First-principles data

cubic Y₂O₃, interstitial vanadium diffusion, path: the lowest for long-range travel, charge +2 / DFT-HSE06 (remark: the supercell may bias an open shell's anisotropy; not checked against measurements) / strain derivative of the migration barrier for biaxial strain in the (001) plane (tensile positive), minimum over orientations: -79 meV/% / strain derivative of the migration barrier for biaxial strain in the (001) plane (tensile positive), maximum over orientations: -4 meV/% / smallest signed change in migration barrier per unit tensile strain over all orientations, uniaxial stress along [110]: -85 meV/% / max. dE_m/dε over orientations (uniaxial stress ∥ [110], tensile ε > 0): 63 meV/%
m-ZrO₂, Feᵢ diffusion, path: the lowest for long-range travel along one line, charge +3 / DFT-HSE06 (remark: a change of spin could lower the barrier; a rival form or path lies close; the supercell may bias an open shell's anisotropy; not checked against measurements) / strain derivative of the migration barrier for biaxial strain in the (001) plane (tensile positive): 63 meV/% / strain derivative of the migration barrier for uniaxial stress along [100] (tensile strain positive): 52 meV/%
cuprite Cu₂O, Sᵢ diffusion, path: the lowest for long-range travel, charge 0 / DFT-r2SCAN (remark: a rival form or path lies close; the supercell may bias an open shell's anisotropy; an unconfirmed saddle; depends on the cell's size; not checked against measurements) / strain derivative of the migration barrier for biaxial strain in the (001) plane (tensile positive), minimum over orientations: -28 meV/% / strain derivative of the migration barrier for biaxial strain in the (001) plane (tensile positive), maximum over orientations: 80 meV/% / smallest signed change in migration barrier per unit tensile strain over all orientations, uniaxial stress along [110]: -47 meV/% / max. dE_m/dε over orientations (uniaxial stress ∥ [110], tensile ε > 0): 35 meV/%